We ran DFT (LDA) on the (010) surface of Ge2Se3Sn (No. 8) (d_slab = 6.0 Å) (remark: doubtful: it includes the strain energy of another functional's geometry) and found that its surface formation energy is 0.49 J m⁻².

When the (001) surface of In (No. 229) (d_slab = 11.2 Å) is calculated with PET-OMat-S (machine-learned potential), the surface formation energy is 0.40 J m⁻². As measured, In (I4/mmm) has a mean surface energy of 0.6 J/m².

We ran MACE-MPA-0 (machine-learned potential) on the (010) surface of Ag3O4 (P21/c) (9.3 Å film) and found that its surface formation energy is 0.74 J m⁻².

We ran DFT-PBE on the (010) surface of AlGa4InN6 (No. 8) (d_slab = 9.8 Å) and found that its surface formation energy is 1.53 J m⁻².

When the (100) surface of ordered Cs0.5Li0.5Br (No. 129) (d_slab = 13.1 Å) is calculated with PBE+D3 (remark: doubtful: it includes the strain energy of another functional's geometry), the surface formation energy is 0.29 J m⁻².

We ran Stillinger-Weber (force field) on the (11-20) surface of ordered Hg0.8Zn0.2S (No. 160) (d_slab = 8.3 Å) and found that its surface formation energy is 0.73 J m⁻².

We ran PBE+rVV10L on the (11-20) surface of LiNiSSe (No. 156) (d_slab = 6.9 Å) (remark: doubtful: it includes the strain energy of another functional's geometry) and found that its surface formation energy is 0.70 J m⁻².

When the (001) surface of Ni2RuSi6 (No. 71) (d_slab = 11.7 Å) is calculated with DFT (r2SCAN) (remark: doubtful: it includes the strain energy of another functional's geometry), the surface formation energy is 1.83 J m⁻².